* Cs1 In1 Te3 Zn1 (C2/c), (110)-oriented surface: r2SCAN surface energy σ 0.26 J/m²